1. elementary step HCO* + * → CH* + O* on Mo(110): harmonic transition-state theory on rev-vdW-DF2 (remark: this method missed its lab check on barriers) base-10 logarithm of the forward reaction rate constant in s⁻¹ at 200 °C 10.3, base-10 logarithm of the forward reaction rate constant in s⁻¹ at 300 °C 10.8, base-10 logarithm of the forward reaction rate constant in s⁻¹ at 400 °C 11.2, lg(k_rev/s⁻¹) at 300 °C, site-normalised, unit coverages -5.7
2. splitting of CCHCC* into co-products CHC* and C2* on the (110) face of tungsten: harmonic transition-state theory on r²SCAN+rVV10//rev-vdW-DF2 (remark: the same calculation in rev-vdW-DF2 missed its lab check on barriers) base-10 logarithm of the forward reaction rate constant in s⁻¹ at 200 °C 11.5, base-10 logarithm of the forward reaction rate constant in s⁻¹ at 300 °C 11.7, base-10 logarithm of the forward reaction rate constant in s⁻¹ at 400 °C 11.9, lg(k_rev/s⁻¹) at 300 °C, site-normalised, unit coverages -2.5
3. Rh(c-C(CHCH3)CHCHCHCH)* → Rh* + c-C(CHCH3)CHCHCHCH* on Rh(211): harmonic transition-state theory on optB88-vdW//rev-vdW-DF2 (remark: the same calculation in rev-vdW-DF2 missed its lab check on barriers; close to its periodic image, so may depend on the cell's size) base-10 logarithm of the forward reaction rate constant in s⁻¹ at 200 °C 8.3, base-10 logarithm of the forward reaction rate constant in s⁻¹ at 300 °C 9.1, base-10 logarithm of the forward reaction rate constant in s⁻¹ at 400 °C 9.7, lg(k_rev/s⁻¹) at 300 °C, site-normalised, unit coverages 9.4
4. the reaction Al(C2H5)2* + IrF6* → Al(C2H5)2F* + IrF5* on Al/Ir-terminated IrAl(110): harmonic transition-state theory on RPBE//rev-vdW-DF2 (remark: the surface itself rearranges) log10 k_fwd (s⁻¹ per site, unit coverages) at 200 °C 13.0, log10 k_fwd (s⁻¹ per site, unit coverages) at 300 °C 13.1, log10 k_fwd (s⁻¹ per site, unit coverages) at 400 °C 13.1
5. surface dissociation step CH3CH2CH2C* + * → CH3CH2CHC* + H* on Al/Sc-terminated Al3Sc(111): harmonic transition-state theory on optB88-vdW//rev-vdW-DF2 (remark: the same calculation in rev-vdW-DF2 missed its lab check on barriers) base-10 logarithm of the forward reaction rate constant in s⁻¹ at 200 °C 8.8, base-10 logarithm of the forward reaction rate constant in s⁻¹ at 300 °C 9.6, base-10 logarithm of the forward reaction rate constant in s⁻¹ at 400 °C 10.2, lg(k_rev/s⁻¹) at 300 °C, site-normalised, unit coverages 5.7
6. MoO(NH3)Cl2* decomposition to MoO(NH3)Cl* + Cl* over Mo/N-terminated β-Mo2N(001): harmonic transition-state theory on RPBE//rev-vdW-DF2 base-10 logarithm of the forward reaction rate constant in s⁻¹ at 200 °C 12.8, base-10 logarithm of the forward reaction rate constant in s⁻¹ at 300 °C 12.8, base-10 logarithm of the forward reaction rate constant in s⁻¹ at 400 °C 12.8, lg(k_rev/s⁻¹) at 300 °C, site-normalised, unit coverages 10.0
7. Rh(CH2CHCH2)2(CH2CCH2) dissociation into Rh(CH2CHCH2)2 and CH2CCH2 on the Si-terminated (011) surface of MnP-type RhSi (lattice axes b < a < c): harmonic transition-state theory on rev-vdW-DF2 (remark: this method missed its lab check on barriers) base-10 logarithm of the forward reaction rate constant in s⁻¹ at 200 °C 4.8, base-10 logarithm of the forward reaction rate constant in s⁻¹ at 300 °C 6.1, base-10 logarithm of the forward reaction rate constant in s⁻¹ at 400 °C 7.0, lg(k_rev/s⁻¹) at 300 °C, site-normalised, unit coverages 1.0
8. the reaction SiF2I* → SiFI* + F* on Co/Si-terminated CoSi(100): harmonic transition-state theory on rev-vdW-DF2 (remark: this method missed its lab check on barriers; no saddle was found on the path) base-10 logarithm of the forward reaction rate constant in s⁻¹ at 200 °C 7.1, base-10 logarithm of the forward reaction rate constant in s⁻¹ at 300 °C 8.2, base-10 logarithm of the forward reaction rate constant in s⁻¹ at 400 °C 9.1, lg(k_rev/s⁻¹) at 300 °C, site-normalised, unit coverages 12.5
9. Cl atom transfer from adsorbed SiCl3 to the Si-terminated NiSi2(111) surface, leaving SiCl2*: harmonic transition-state theory on optB88-vdW//rev-vdW-DF2 (remark: the same calculation in rev-vdW-DF2 missed its lab check on barriers) base-10 logarithm of the forward reaction rate constant in s⁻¹ at 200 °C 2.7, base-10 logarithm of the forward reaction rate constant in s⁻¹ at 300 °C 4.4, base-10 logarithm of the forward reaction rate constant in s⁻¹ at 400 °C 5.6, lg(k_rev/s⁻¹) at 300 °C, site-normalised, unit coverages 4.7
10. formation of MoCl3* and HCl* from MoCl4* and H* on Si-terminated MoSi2(10-11) (hexagonal phase): harmonic transition-state theory on r²SCAN+rVV10//rev-vdW-DF2 (remark: the same calculation in rev-vdW-DF2 missed its lab check on barriers; the surface itself rearranges; the saddle is only one stage's, and another may be higher; DFT didn't follow the whole path) log10 k_fwd (s⁻¹ per site, unit coverages) at 200 °C 0.3, log10 k_fwd (s⁻¹ per site, unit coverages) at 300 °C 2.5, log10 k_fwd (s⁻¹ per site, unit coverages) at 400 °C 4.0, lg(k_rev/s⁻¹) at 300 °C, site-normalised, unit coverages 7.2
11. C2H4* dissociation to 2 CH2* on the Si termination of NbSi2(10-12): harmonic transition-state theory on r²SCAN+rVV10//rev-vdW-DF2 (remark: the same calculation in rev-vdW-DF2 missed its lab check on barriers) base-10 logarithm of the forward reaction rate constant in s⁻¹ at 200 °C 3.0, base-10 logarithm of the forward reaction rate constant in s⁻¹ at 300 °C 4.8, base-10 logarithm of the forward reaction rate constant in s⁻¹ at 400 °C 6.1, lg(k_rev/s⁻¹) at 300 °C, site-normalised, unit coverages 0.5, log10 of the probability of reaction per surface impingement from the gas at 300 °C -0.9
12. splitting of Ru(PF2)(PF3)* into co-products Ru(PF2)* and PF3* on the (0001) face of ruthenium: harmonic transition-state theory on optB88-vdW//rev-vdW-DF2 (remark: the same calculation in rev-vdW-DF2 missed its lab check on barriers) base-10 logarithm of the forward reaction rate constant in s⁻¹ at 200 °C 10.1, base-10 logarithm of the forward reaction rate constant in s⁻¹ at 300 °C 10.6, base-10 logarithm of the forward reaction rate constant in s⁻¹ at 400 °C 10.9, lg(k_rev/s⁻¹) at 300 °C, site-normalised, unit coverages 10.4